the reaction MoO2I* → MoO2* + I* on Si-terminated hexagonal MoSi2(10-11)
functional: RPBE//rev-vdW-DF2
remark: the barrier may be too low, as DFT didn't follow the whole path
intrinsic activation energy of the surface step, from the adsorbed reactant: 0.68 eV

unimolecular decomposition of SiF2Br(g) to SiFBr(g) and F(g)
functional: ωB97M-V//ωB97X-D3(BJ)
remark: not checked against measurements
bond cleavage energy at 0 K: 4.42 eV

amorphous phase of In-Ga-Zn-O with 1:1:2 cation stoichiometry, Zn atom (bonded to 4 O; 3.57 Å from the defect) at an O vacancy (charge 0; the missing O was bonded to 1 In, 1 Ga and 2 Zn; nearest metals Zn at 1.6 Å, In at 1.9 Å, Zn at 2.3 Å, Ga at 2.5 Å and Zn at 3.2 Å)
functional: LAK on r²SCAN geometries
remark: such values missed their lab check; a learned potential made the glass; it may ionize in a larger cell; includes a lasting rearrangement of the glass; the sign means little, as η is near 1
C_Q(⁶⁷Zn): -17.0 MHz

alpha-quartz silica [#154], carbon at an interstitial site (C_i), defect charge of 0
functional: DFT-r2SCAN
remark: such values missed their lab check; the frozen core may make Si's shifts 10 to 20% too large
Si 2p binding energy shift from the defect-free crystal in the initial-state approximation, for one atom 2.2 Å from the defect centre (lower value of 2 site types at this distance): -0.46 eV
initial-state ΔE_B(Si 2p) w.r.t. perfect crystal (one atom at r = 2.2 Å from defect center, higher-valued of 2 site types at this r): -0.40 eV
initial-state Si 2p core-level binding energy shift relative to the pristine crystal for an atom 3.2 Å from the defect center: -0.03 eV
initial-state Si 2p core-level binding energy shift relative to the pristine crystal for an atom 3.6 Å from the defect center: -0.06 eV

isolated slab with 6 metal-atom layers built from bulk P21/c HfO2 in the (001) orientation, 2×1 cell, bare, doped with 1 La for Hf and 1 interstitial H per 53 Å² cell, dopants in the outermost cation layer
functional: one-shot HSE06 on r²SCAN+rVV10 orbitals and geometries
remark: not checked against measurements; the k-mesh can miss a band edge
vacuum level on the side nearer the dopants minus the valence band edge energy: 7.07 eV
ionisation energy of the far face: 8.16 eV
E_vac − E_CBM at the surface near the dopants: 1.68 eV
χ (surface far from the dopants): 2.77 eV
computed energy band gap (counting any surface states): 5.39 eV

gaseous SnF3(NH3), name: amminetrifluorotin
functional: ωB97M-V//ωB97X-D3(BJ)
remark: not checked against measurements
electron affinity (adiabatic, anion in loosely held pieces): 3.55 eV

gas-phase reaction SiMe2(NMe2)2 → SiMe2(NMe2) + NMe2
functional: ωB97M(2)//PBE0-D3(BJ)
remark: not checked against measurements
DH_298 (bond dissociation enthalpy): 407.1 kJ mol⁻¹

reaction Ru(chd)(CO)3* → Ru(CO)3* + chd* on Ru(0001) precovered with 5.0 O per nm², 1.59 nm² cell, chd: 1,3-cyclohexadiene
functional: rev-vdW-DF2
remark: this method missed its lab check on clean surfaces' barriers; the path may rise further; any barrier to entering the layer is left out; only an estimate, as no saddle converged
transition-state energy referenced to the vapour-phase reactant: -0.04 eV

gas-phase dipolar dissociation e⁻ + CH2NH2 → NH2⁻ + CH2⁺ + e⁻, parent molecule: aminomethyl radical
functional: r²SCAN-D4//ωB97X-D3(BJ)
remark: not checked against measurements
reaction threshold energy from thermochemistry at 0 K: 14.22 eV

surface reaction AlH2_ads → AlH_ads + H_ads on single-crystal W(110)
functional: rev-vdW-DF2
remark: this method missed its lab check
intrinsic activation energy of the surface step, from the adsorbed reactant: 0.08 eV

amorphous phase of In-Ga-Zn-O with 1:1:4 cation stoichiometry, O atom (bonded to 3 Zn; 2.98 Å from the defect) at an O vacancy holding one H (charge -1; as H on metal; the missing O was bonded to 4 Zn; nearest metals Zn at 1.1 Å, Zn at 1.6 Å, Zn at 2.2 Å, Zn at 3.2 Å and Zn at 3.3 Å)
functional: DFT-r2SCAN
remark: such values missed their lab check; a learned potential made the glass; metals trap two of the electrons, and in HSE06 such forms are almost never as stable as charge +1; includes a lasting rearrangement of the glass
¹⁷O NMR quadrupolar coupling parameter C_Q: 4.38 MHz
quadrupolar asymmetry parameter η_Q: 0.72

non-crystalline InGaZnO4 formed by cooling at 270 kelvin per picosecond, 96 O atoms, quenched, defect-free, sample ID 6
functional: r²SCAN with semicore states
remark: such values missed their lab check; a learned potential made the glass
mean absolute ¹⁷O quadrupolar coupling constant C_Q over all sites: 3.80 MHz
mean abs(C_Q) of ¹⁷O (48 sites, O–metal CN = 3): 4.77 MHz
mean abs(C_Q) of ¹⁷O (47 sites, O–metal CN = 4): 2.79 MHz